Simulation summary

At the DFT-HSE06 level, Zr2MnIr2NiAl2 [P-4m2] (remark: without LO-TO splitting) shows a highest phonon wavenumber at q = 0 (without LO–TO splitting) of 350 cm⁻¹.

According to PET-OMAD-S (machine-learned potential), ordered ZrTaSi$_{0.25}$Ge$_{0.75}$ [Pm, monoclinic] (remark: without LO-TO splitting) has a highest phonon wavenumber at q = 0 (without LO–TO splitting) of 375 cm⁻¹.

According to SevenNet-0 (machine-learned potential), NaCuC$_{2}$ [P4/mmm, tetragonal] (remark: without LO-TO splitting) has a highest phonon wavenumber at q = 0 (without LO–TO splitting) of 1899 cm⁻¹.

At the SevenNet-0 (machine-learned potential) level, K3O4F [I4/mmm] (remark: without LO-TO splitting) shows a highest phonon wavenumber at q = 0 (without LO–TO splitting) of 1199 cm⁻¹.

According to EAM (force field), Fe$_{5}$Co$_{2}$Ni [Cmm2, orthorhombic] (remark: without LO-TO splitting) has a highest phonon wavenumber at q = 0 (without LO–TO splitting) of 317 cm⁻¹.

At the rVV10 level, SnH3Br [Cmc21] (remark: without LO-TO splitting) shows a highest phonon wavenumber at q = 0 (without LO–TO splitting) of 1910 cm⁻¹.

At the DFT-PBEsol level, Y$_{6}$GeTe$_{3}$Se$_{2}$ [C2/m, monoclinic] (remark: without LO-TO splitting) shows a highest phonon wavenumber at q = 0 (without LO–TO splitting) of 221 cm⁻¹.

At the DFT-PBEsol level, CdY [Pm-3m] (remark: without LO-TO splitting) shows a highest phonon wavenumber at q = 0 (without LO–TO splitting) of 129 cm⁻¹.

At the rVV10 level, C7H8O2Te [P-1] (remark: without LO-TO splitting) shows a highest phonon wavenumber at q = 0 (without LO–TO splitting) of 3145 cm⁻¹.

At the EAM (force field) level, Ag7Cu [Pmmm] (remark: without LO-TO splitting) shows a highest phonon wavenumber at q = 0 (without LO–TO splitting) of 187 cm⁻¹.

According to MACE-MPA-0 (machine-learned potential), Ta$_{5}$In$_{11}$ [P4mm, tetragonal] (remark: without LO-TO splitting) has a highest phonon wavenumber at q = 0 (without LO–TO splitting) of 170 cm⁻¹.

At the MACE-MPA-0 (machine-learned potential) level, Sr$_{8}$TiRuO$_{12}$ [R$\bar{3}$, rhombohedral] (remark: without LO-TO splitting) shows a highest phonon wavenumber at q = 0 (without LO–TO splitting) of 559 cm⁻¹.

According to MACE-MPA-0 (machine-learned potential), V$_{2}$N [I4$_{1}$/amd, tetragonal] (remark: without LO-TO splitting) has a highest phonon wavenumber at q = 0 (without LO–TO splitting) of 529 cm⁻¹.

At the DFT-PBEsol level, ordered Hf$_{0.25}$Zr$_{0.5}$Ti$_{0.25}$O$_{2}$ [C222, orthorhombic] (-3% isotropic strain within the (010) plane) (remark: without LO-TO splitting) shows a highest phonon wavenumber at q = 0 (without LO–TO splitting) of 854 cm⁻¹.

According to SevenNet-l3i5 (machine-learned potential), CsBi2NbSe6 [C2/m] (remark: doubtful: it relaxed to a cell whose proportions differ from the given one's by over 8%; without LO-TO splitting) has a highest phonon wavenumber at q = 0 (without LO–TO splitting) of 285 cm⁻¹.

At the PET-MAD-S 1.6+D3(BJ) (machine-learned potential) level, Cu$_{8}$SF$_{6}$ [R$\bar{3}$, rhombohedral] (remark: doubtful: it relaxed to a cell whose proportions differ from the given one's by over 8%; without LO-TO splitting) shows a highest phonon wavenumber at q = 0 (without LO–TO splitting) of 454 cm⁻¹.

At the BEEF-vdW level, Be$_{4}$FePb [F$\bar{4}$3m, cubic] (remark: without LO-TO splitting) shows a highest phonon wavenumber at q = 0 (without LO–TO splitting) of 648 cm⁻¹.

According to DFT-r2SCAN, RbLiPb$_{2}$S$_{3}$ [Cm, monoclinic] (remark: doubtful: it relaxed to a cell whose proportions differ from the given one's by over 8%; without LO-TO splitting) has a highest phonon wavenumber at q = 0 (without LO–TO splitting) of 408 cm⁻¹.

According to PET-OMAD-S (machine-learned potential), Pb$_{4}$Ga$_{4}$GeS$_{12}$ [P$\bar{4}$2$_{1}$c, tetragonal] (+1.2% isotropic strain within the (001) plane) (remark: without LO-TO splitting) has a highest phonon wavenumber at q = 0 (without LO–TO splitting) of 390 cm⁻¹.

At the DFT-HSE06 level, HfRh$_{4}$Ag$_{2}$Si [P4/mmm, tetragonal] (remark: without LO-TO splitting) shows a highest phonon wavenumber at q = 0 (without LO–TO splitting) of 262 cm⁻¹.

At the PET-OMat-S (machine-learned potential) level, Sc$_{4}$RhCo$_{2}$Cd [R$\bar{3}$m, rhombohedral] (remark: without LO-TO splitting) shows a highest phonon wavenumber at q = 0 (without LO–TO splitting) of 253 cm⁻¹.

According to MACE-MPA-0 (machine-learned potential), Ag$_{3}$InAl$_{2}$Se$_{6}$ [I2$_{1}$2$_{1}$2$_{1}$, orthorhombic] (remark: without LO-TO splitting) has a highest phonon wavenumber at q = 0 (without LO–TO splitting) of 355 cm⁻¹.

At the MACE-MPA-0 (machine-learned potential) level, Mo$_{3}$Pt$_{2}$Cu$_{3}$ [R32, rhombohedral] (remark: without LO-TO splitting) shows a highest phonon wavenumber at q = 0 (without LO–TO splitting) of 274 cm⁻¹.

According to DFT-PBEsol, KIrTe$_{2}$ [P$\bar{3}$m1, trigonal] (remark: without LO-TO splitting) has a highest phonon wavenumber at q = 0 (without LO–TO splitting) of 184 cm⁻¹.